Simulation summary

Calculations on AlPd2Pt8 (space group Immm) with r2SCAN yield a field gradient Vzz (Pd) of -0.99 ×10²¹ V/m², a field gradient's asymmetry (Pd) of 0.05, a quadrupole coupling size (Pd) of 15.7 MHz and a highest NQR line (Pd) of 4.72 MHz.